Computed values

decomposition of SiH2I2* to SiH2I* + I* over silicon-terminated C54 TiSi2(111) with additional preadsorbed silicon (8.8 atoms/nm²), surface cell area 1.36 nm²
functional: harmonic transition-state theory on optB88-vdW//rev-vdW-DF2
remark: the same calculation in rev-vdW-DF2 missed its lab check on clean surfaces' barriers
log10 k_f(200 °C) in s⁻¹: 7.8
log10 k_f(300 °C) in s⁻¹: 8.6
log10 k_f(400 °C) in s⁻¹: 9.1
log10 of the backward rate constant in site⁻¹ s⁻¹ at 300 °C and unit coverages: 3.3
log10 of the reactive sticking probability at 300 °C: -2.9

HfZrO4 (Pc), Al on Zr's site next to W on Hf's site, polar orthorhombic phase, Hf and Zr in alternate (001) planes, charge -3, spin 1, about C1 symmetry, nucleus: W with 6 O at 2.09 to 2.26 Å and 1 Zr at 2.77 Å, part of the defect and with the most spin
functional: DD-PBE0 on HSE06 geometries
net spin within the atom's Voronoi cell: 1.568 electrons

lanthanum in place of an niobium atom in amorphous NbN, unweighted average over sites
functional: r2SCAN meta-GGA
remark: not checked against measurements; a learned potential made the glass
E_f of the substitutional defect relative to bulk La and bulk Nb: 0.96 eV

bare Cu(100) substrate, ordered monolayer of the alcohol C8H18O (R-OH → RO* + ½ H2, R = octyl), packing density 4.51 molecules/nm², 2 per supercell
functional: rev-vdW-DF2
remark: not checked against measurements
average reaction energy per adsorbate (uncoated surface and gas as reference, negative = favourable): -1.02 eV
energy change per unit area on reaction of the gas with the uncoated surface (negative if energy is released): -4.6 eV/nm²
bare-surface work function Φ_0: 4.81 eV

SiO2(101) (α-cristobalite, single SiOH: 4.9 nm⁻²), Ti atom (in C12H21O5Ti; bonded to 2 O and 3 C, and to O of the surface) of the adsorbed product of the step O-Ti(C5Me5)(OMe)2* + O3 → O-Ti(OMe)2(C5Me5O3)* (earlier: Ti(C5Me5)(OMe)3 binds at O-H and loses OMe as MeOH), adsorbed at an areal density of 0.61/nm²
functional: r2SCAN on r2SCAN+rVV10 geometries
remark: the product may have lower forms
ground-state QTAIM charge of Ti: 2.09 e
final-state Bader charge of Ti, including the core-hole charge: 1.82 e
adsorbate Bader electron gain in the core-hole state (overstates charge transfer): 0.25

Si0.5Ge0.5(100)-(2×1):H (one H per dimer atom), etch step (*Ge)(*Si)(*SiH)GeF + HF(g) → (*Ge)(*SiH)GeF2 + *SiH (HF breaking the Ge-Si back bond), at the reacting Ge, whose initial neighbours F, Si, Si and Ge sit at 1.77, 2.40, 2.46 and 2.44 Å, with cleavage of the 2.40 Å bond, lateral cell area 1.22 nm²
functional: HSE06-D3(BJ)//r2SCAN+rVV10 with a ωB97M-V cluster correction
remark: not checked against measurements; one random arrangement of the alloy
E_ads = E(surface + reactant) − E(surface) − E(reactant): -0.52 eV
product energy minus the sum of the isolated reactant energies: -0.08 eV

reaction Co(tmeda)(C2H4)* → Co(tmeda)* + C2H4* on Co(0001), tmeda: tetramethylethylenediamine
functional: harmonic transition-state theory on rev-vdW-DF2
remark: this method missed its lab check on barriers
log10 k_f(200 °C) in s⁻¹: 12.0
log10 k_f(300 °C) in s⁻¹: 12.1
log10 k_f(400 °C) in s⁻¹: 12.2
log10 of the backward rate constant in site⁻¹ s⁻¹ at 300 °C and unit coverages: 6.9

atomic Al adsorbed on Al-terminated Al3Ti(110) precovered with 5.7 Al(CH3) per nm², surface cell area 1.4 nm²
functional: rev-vdW-DF2
remark: this method missed its lab check on clean surfaces; the layer rearranges into a lower form than its reference; the search may have missed a lower arrangement of the layer
formation energy relative to Al(s): -0.19 eV
adsorption energy difference from the bare surface (positive if weaker): -0.21 eV

aqueous acid–base equilibrium [Cd(C2H6O7P2)(H2O)4] ⇌ H⁺ + [Cd(C2H5O7P2)(H2O)4]⁻, ligand, in any protonation state: 1-hydroxyethane-1,1-diphosphonate
functional: ωB97M-V/C-PCM//B3LYP-D4 with no outer waters and a literature proton hydration energy
remark: the same calculation in ωB97M-V/SMD missed its lab check
pK_a at 25 °C: 7.5

β-gallium(III) oxide (C2/m), iridium dopant on a gallium site, Ga site type: 6 × O at mean 2.00 Å, spin polarization 2 μB at q = +2 and 1 μB at q = +1
functional: r2SCAN + one-dimensional multiphonon theory with HSE06 coupling
remark: the host also self-traps holes; other routes probably dominate; the repulsion is overstated; such values missed their lab check badly, and real capture can be far faster
direct MPE hole capture cross section at 300 K (initial charge +1): 1.4e-22 cm²

amorphous In2O3, In atom (bonded to 6 O; 3.22 Å from the defect) at an O vacancy holding two H (charge 0; as two H on metals; the missing O was bonded to 3 In; nearest metals In at 2.2 Å, In at 2.3 Å, In at 2.4 Å, In at 3.2 Å and In at 3.2 Å)
functional: HSE06 on r2SCAN geometries
remark: such values missed their lab check, which had only other elements; a learned potential made the glass
C_Q(¹¹⁵In): 285 MHz

Ir(111) (fcc)/TiSi(010) (FeB-type) contact, stack given from the bottom upwards, 15:3 matched surface cells, coherency strain up to 1.3%, azimuthal misorientation 8° between successive crystals' close-packed rows
functional: LAK + Landauer transport
remark: the same calculation in r2SCAN missed its lab check on sharp joins of pure metals; an idealized interface
RA product: 4.54 fΩ m²
mean electron reflectance for upward incidence from the lower Ir: 92.1 %
R̄ for electrons incident from the upper TiSi: 40.3 %
G/A (Landauer): 0.1460 ×10¹⁵ S/m²